Within HSE06 (relaxed in HSE06) + transition-state theory with r2SCAN prefactors, interstitial H in a-InGaZnO4 at a reduced density of 4.75 g/cm³ (independent structural model 1 with 168 atoms) (remark: a learned potential made the glass; the activation energy is too high, to judge by measurements) is found to have a common logarithm of the defect's effective diffusion coefficient in cm² s⁻¹, 100 °C, E_F = E_C, trapping at charge -1 included of -16.0, a common logarithm of the defect's effective diffusion coefficient in cm² s⁻¹, 200 °C, E_F = E_C, trapping at charge -1 included of -13.1, a common logarithm of the defect's effective diffusion coefficient in cm² s⁻¹, 300 °C, E_F = E_C, trapping at charge -1 included of -11.1 and a common logarithm of the defect's effective diffusion coefficient in cm² s⁻¹, 400 °C, E_F = E_C, trapping at charge -1 included of -9.8. The reaction O-H* + MoOCl4 → O-MoOCl3* + HCl on 4H-SiC(0001), with one OH on each top Si atom (0.98 nm² cell, gas at 10 Pa) was studied in transition-state theory on r2SCAN+rVV10 (remark: this method missed its lab check on sticking probabilities; a higher saddle may lie on the way; an electron probably moves on adsorption; on the hexagonally stacked one of this polytype's two terraces), where its E_a(from adsorbed state, 250 °C) in the Arrhenius rate law equals 1.03 eV, its log₁₀ of the Arrhenius prefactor for the surface reaction starting from the adsorbed state, in s⁻¹, at 250 °C equals 11.2 and its log10 k_fwd (k_fwd in s⁻¹, adsorbed reactant) at 250 °C equals 1.2.